{"compound": "Ag(110)/LiC(112), lattice match 4", "method": "r²SCAN+rVV10", "shortest film–substrate distance [Å]": 2.19, "potential step due to the interface dipole [eV]": 1.11}
{"compound": "Ni3P(100)/BiOCl(001)", "method": "r²SCAN+rVV10", "shortest film–substrate distance [Å]": 2.19, "potential step due to the interface dipole [eV]": 0.186}
{"compound": "Sn(101)/BAs(111)B", "method": "r²SCAN+rVV10", "shortest film–substrate distance [Å]": 2.24, "potential step due to the interface dipole [eV]": -0.927}
{"compound": "Ta(110)/SnO2(100)", "method": "r²SCAN+rVV10", "shortest film–substrate distance [Å]": 1.96, "potential step due to the interface dipole [eV]": -0.895}
{"compound": "Im-3m Nb(110) on F-43m BAs(110)", "method": "r²SCAN+rVV10", "shortest film–substrate distance [Å]": 2.37, "potential step due to the interface dipole [eV]": -0.143}
{"compound": "MoB(001)/BP(110)", "method": "r²SCAN+rVV10", "shortest film–substrate distance [Å]": 1.82, "potential step due to the interface dipole [eV]": -0.438}
{"compound": "HfSiS(001)/AlInN2(100) [wurtzite (11-20)]", "method": "r²SCAN+rVV10", "shortest film–substrate distance [Å]": 2.81, "potential step due to the interface dipole [eV]": -0.130}
{"compound": "Pd(100)/ZnSnP2(110), lattice match 4", "method": "r²SCAN+rVV10", "shortest film–substrate distance [Å]": 2.24, "potential step due to the interface dipole [eV]": 0.335}
{"compound": "CoB(001)/Cu2ZnSiS4(010)", "method": "r²SCAN+rVV10", "shortest film–substrate distance [Å]": 2.02, "potential step due to the interface dipole [eV]": 0.678}
{"compound": "HoHg(110)/CuAlTe2(110)", "method": "r²SCAN+rVV10", "shortest film–substrate distance [Å]": 2.59, "potential step due to the interface dipole [eV]": -0.617}
{"compound": "Pnma TiSi(110) on P3121 GaAsO4(01-12)", "method": "r²SCAN+rVV10", "shortest film–substrate distance [Å]": 1.75}
{"compound": "ScSi(111)/In4Sn3O12(01-1)", "method": "r²SCAN+rVV10", "shortest film–substrate distance [Å]": 1.75, "potential step due to the interface dipole [eV]": -0.421}